## wurtzite GaN (space group P6$_3$mc, #186), vacancy-Mn pair (VGa–MnGa), charge -2, spin 3/2, about Cs symmetry, nucleus: Mn with 4 N at 1.72 to 1.99 Å, part of the defect and with the most spin
HSE06 results
remark: transition-metal guests' couplings missed their lab check; may be spin-contaminated; the orbital term is left out, and may be large
⁵⁵Mn Fermi contact parameter: -102 MHz
⁵⁵Mn anisotropic hyperfine coupling b (A∥ = a + 2b): -53.1 MHz

## bismuth at the sigma-3 (110) CSL twist boundary of body-centred cubic Mo, 1 solute atom per 0.84 nm²
PBEsol results
remark: only its sign in r2SCAN was checked against measurements
ΔW$_{sep}$ per solute atom (Rice-Wang), as-cleaved solute site, negative for embrittlement: -3.49 eV

## diamond-cubic Ge, Cr substitutional (CrGe), at the measured lattice, charge -1, spin 3/2, about C3v symmetry, nucleus: Ge with 4 Ge at 2.45 to 2.46 Å, 3.97 Å from the atom with the most spin, mean of 6 alike
DD-PBE0 on HSE06 geometries results
remark: may be spin-contaminated; sensitive to the k-mesh
net spin within the atom's Voronoi cell: -0.011 electrons

## initial complex formed between WOCl$_3$F and HF in the gas phase before protolytic cleavage to WOCl$_2$F$_2$ and HCl, total electron spin 0
ωB97M-V//ωB97X-D3(BJ) results
remark: not checked against measurements
H − H(separated reactants) at 298 K: -32.4 kJ/mol

## an N vacancy near the interface of amorphous Al2O3 on amorphous Si3N4, 4.1 Å into the amorphous Si3N4 from interface 2, at a site bonded to 2 Si
r2SCAN results
remark: one site in one model; its rebonding leaves an atom further out short of a bond; not converged with the cell's size; the same calculation in HSE06 missed its lab check
U_eff (q = +2): -0.39 eV

## (-111) surface of β-ZrF$_4$, ligand transfer F* + SiCl2(CH3)2 → Cl* + SiFCl(CH3)2, which hands Cl to a top Zr atom (originally bonded to 6 F), cell area 1.80 nm²
transition-state theory on r²SCAN+rVV10 results
remark: this method missed its lab check on barriers; the barrier may be largely the molecule's release from another site
log10 of the rate in s⁻¹ at which a free site reacts over the barrier with the gas at 1 Torr, 150 °C: -4.5
log10 of the rate in s⁻¹ at which a free site reacts over the barrier with the gas at 1 Torr, 250 °C: -3.6
log10 of the rate in s⁻¹ at which a free site reacts over the barrier with the gas at 1 Torr, 350 °C: -3.0
log10(k/s⁻¹) from the adsorbed state at 150 °C: 0.0
log10(k/s⁻¹) from the adsorbed state at 250 °C: 2.2
log10(k/s⁻¹) from the adsorbed state at 350 °C: 3.8

## the gas-phase ligand exchange Al(CH3)2Cl + Si(CH3)3(N(CH3)2) → Al(N(CH3)2)(CH3)Cl + Si(CH3)4
transition-state theory with Eckart tunneling on PW6B95-D3(BJ)//ωB97X-D3(BJ) results
remark: not checked against measurements
log10 of the high-pressure-limit rate constant (cm³ molecule⁻¹ s⁻¹) at 100 °C: -25.4
log10 of the high-pressure-limit rate constant (cm³ molecule⁻¹ s⁻¹) at 200 °C: -23.8
log10 of the high-pressure-limit rate constant (cm³ molecule⁻¹ s⁻¹) at 300 °C: -22.7
log10 of the high-pressure-limit rate constant (cm³ molecule⁻¹ s⁻¹) at 400 °C: -21.9

## interstitial H near the interface of HfO2 on In-terminated InP(001), 0.5 Å into the amorphous HfO2 from interface 2, the lower cation-terminated (001) face of InP against HfO2, bonded to 1 H at charge +1, bonded to 1 Hf + 1 In at charge -1, Fermi level at the VBM of InP, against H2 molecules
HSE06 results
remark: one site in one model; the defect moves or rebonds away from this site; not checked against measurements
defect formation energy in charge state +1: -1.62 eV